crystal & symmetry & system & functional & remark & solute–vacancy binding energy (positive = attractive) [eV] \\
\hline
CHf & Fm$\bar{3}$m & vacancy-mediated migration of La, substitutional on the Hf site, paired with V_Hf & optB86b-vdW on r²SCAN geometries & not checked against measurements & 2.40 \\
NTi$_2$ & P4$_2$/mnm & vacancy-mediated migration of Nb, substitutional on the Ti site, paired with V_Ti & optB86b-vdW on r²SCAN geometries & not checked against measurements & 0.18 \\
NV & P$\bar{6}$m2 & vacancy-mediated migration of Mn, substitutional on the N site, paired with V_N & r2SCAN & not checked against measurements & 0.46 \\
NTi & Fm$\bar{3}$m & vacancy-mediated migration of Be, substitutional on the Ti site, paired with V_Ti & r2SCAN & not checked against measurements & 0.13 \\
RhSi & Pnma & vacancy-mediated migration of Li, Si-substitutional, in a pair with V_Si, axes chosen so that c > a > b & PBEsol on r²SCAN geometries & not checked against measurements & 0.12 \\
ZrSi2 & Cmcm & Ta migration by the vacancy mechanism, on Zr's site, paired with a vacancy of Zr, axes c < a < b & PBEsol on r²SCAN geometries & not checked against measurements & 0.27 \\
W2C & P-31m & Na migration by the vacancy mechanism, on W's site, paired with a vacancy of W & PBEsol on r²SCAN geometries & not checked against measurements & 0.43 \\
Si$_2$Ti & Fddd & vacancy-mediated migration of Bi, replacing silicon, with a silicon-site vacancy as its partner, axes labelled in order of increasing length a, b, c & RPBE on r²SCAN geometries & not checked against measurements & 0.75 \\
AuAl2 & Fm-3m & Fe migration by the vacancy mechanism, on Al's site, paired with a vacancy of Al & r2SCAN & not checked against measurements & 0.06 \\
Mo3Al & Pm-3n & Mg migration by the vacancy mechanism, on Mo's site, paired with a vacancy of Mo & r2SCAN & not checked against measurements & 1.07 \\
CoSi$_2$ & Fm$\bar{3}$m & vacancy-mediated migration of Rh, substitutional on the Co site, paired with V_Co & PBEsol on r²SCAN geometries & not checked against measurements & 0.00 \\
NbAl3 & I4/mmm & Ag migration by the vacancy mechanism, on Al's site, paired with a vacancy of Al & RPBE on r²SCAN geometries & not checked against measurements & -0.16 \\
NTa$_2$ & P$\bar{3}$1m & vacancy-mediated migration of Ca, substitutional on the Ta site, paired with V_Ta & r2SCAN & not checked against measurements & 0.24 \\
CNTi$_2$ & I4$_1$/amd & vacancy-mediated migration of Ta, alloy with ordered site occupancy, diffusing atom at a Ti lattice site, forming a pair with a missing Ti atom & PBEsol on r²SCAN geometries & not checked against measurements & 0.25 \\
Ta2C & P-3m1 & Sb migration by the vacancy mechanism, on Ta's site, paired with a vacancy of Ta & PBEsol on r²SCAN geometries & not checked against measurements & 1.88 \\
AlCTa$_2$ & P6$_3$/mmc & vacancy-mediated migration of Re, substitutional on the Al site, paired with V_Al & optB86b-vdW on r²SCAN geometries & not checked against measurements & 0.06 \\
NbSi$_2$ & P6$_2$22 & vacancy-mediated migration of Rh, substitutional on the Si site, paired with V_Si & optB86b-vdW on r²SCAN geometries & not checked against measurements & 0.56 \\
NiSi2 & Fm-3m & Al migration by the vacancy mechanism, on Si's site, paired with a vacancy of Si & r2SCAN & not checked against measurements & -0.07 \\
TaN & P-62m & Sc migration by the vacancy mechanism, on Ta's site, paired with a vacancy of Ta & r2SCAN & not checked against measurements; may not be converged with the cell's size & -0.39 \\
Ni$_2$Si & Pnma & vacancy-mediated migration of Li, Ni-substitutional, in a pair with V_Ni, axes chosen so that c > a > b & optB86b-vdW on r²SCAN geometries & not checked against measurements & 0.11 \\
MoSi$_2$ & I4/mmm & vacancy-mediated migration of Re, substitutional on the Mo site, paired with V_Mo & RPBE on r²SCAN geometries & not checked against measurements; may not be converged with the cell's size; a structure wasn't relaxed in its final electronic state & 0.15 \\
TiB2 & P6/mmm & Ga migration by the vacancy mechanism, on Ti's site, paired with a vacancy of Ti & RPBE on r²SCAN geometries & not checked against measurements; may not be converged with the cell's size & 0.19 \\
C$_2$SiTi$_3$ & P6$_3$/mmc & vacancy-mediated migration of Sc, substitutional on the Si site, paired with V_Si & RPBE on r²SCAN geometries & not checked against measurements & -0.06 \\
Al$_2$Pt & Fm$\bar{3}$m & vacancy-mediated migration of Co, substitutional on the Al site, paired with V_Al & optB86b-vdW on r²SCAN geometries & not checked against measurements & 0.28 \\